First-principles data

| Formula | Symmetry | Functional | Net moment [μB/atom] |
|---|---|---|---|
| F12 Mn1 Sb2 | P-1 | r²SCAN+rVV10 | 0.33 |